First-principles data

When PtSeTe in P3m1 is calculated with PBE, the density of electronic states g(E) within roughly 0.4 eV on either side of the Fermi level is 0.320 states/eV per atom.

We ran optB88-vdW on a (1 1 0)-oriented IrPt3 surface in P4/mmm (5.9 Å thick layer) and found that its calculated energy gap is 0.00 eV.

We ran LDA on a neutral Te vacancy (next to 3 Ge) in GeSb2Te4 in R3m (28-atom cell, from the pure elements) (remark: doubtful: it includes the strain energy of another functional's geometry) and found that its energy of formation is 2.29 eV.

We ran PBE+D3(BJ) on a (1 0 0)-oriented Na4AgCl5 surface in Immm (6.0 Å thick layer) (remark: doubtful: it includes the strain energy of another functional's geometry) and found that its γ_surf is 0.51 J m⁻².

When Pd2PtAu2Ag in Amm2 is calculated with TPSS (remark: doubtful: it includes the strain energy of another functional's geometry), the Pt3Au2Ag–Pd3Au2Ag mixing energy (Amm2 endmembers as reference) is -0.394 meV per atom.

When P at the S position (site 4 of 5) in ZnS in Cm (substitution level 1/15) is calculated with r2SCAN+SOC (remark: doubtful: it includes the strain energy of another functional's geometry), the substitution energy E_sub is 2.65 eV.

We ran PBEsol on BaLi2GeSe4 in I-42m and found that its volume is 24.9 Å³ per atom.

We ran PBEsol on zinc blende Sn0.5Ge0.5 and found that its density of electronic states g(E) within roughly 0.4 eV on either side of the Fermi level is 0.064 states/eV per atom, its VRH shear modulus G is 30.83 GPa, its Hill Young's modulus E_H is 77.51 GPa, its elastic modulus C11 is 83.00 GPa, its elastic modulus C12 is 38.26 GPa and its elastic modulus C44 is 38.22 GPa.

We ran HSE06@PBE on a 2D sheet of ordered WS0.5Se1.5 in Pmn2_1 (3 monolayers) (remark: doubtful) and found that its ionisation energy is 5.46 eV.

We ran PBEsol on a (0 0 1)-oriented TiSe surface in Pnma (6.2 Å thick layer) and found that its work function Φ is 4.00 eV.

When TiCuAl3 in P3m1 is calculated with PET-OMat-S (machine-learned potential), the bulk modulus B is 91 GPa.

We ran SCAN on a (1 0 0)-oriented ordered CoGe0.5Si0.5 surface in P2_1 (18.1 Å thick layer) and found that its work function Φ is 4.62 eV.

When Ga2AlPAs2 in Pm is calculated with PBEsol, the cell parameter a is 6.851 Å, the lattice parameter b is 3.957 Å and the length of lattice vector c is 9.683 Å.

When P at the S position in ordered Ta2Se0.5S0.5 in P4mm (substitution level 1/4) is calculated with PBEsol, the density of electronic states g(E) within roughly 0.4 eV on either side of the Fermi level is 0.480 states/eV per atom.

When the (11-20) surface of CoZnOS in P3m1 (6.9 Å film) is calculated with PBEsol, the largest local spin magnetic moment μ_spin is 2.259 Bohr magnetons.

We ran AM05 on WAu3 in Fm-3m and found that its volume is 16.5 Å³ per atom.